DFT results

crystal  symmetry  functional  computed least direct gap [eV]
monoclinic Rb3Ac2US6  C2/m, No. 12  HSE06  1.28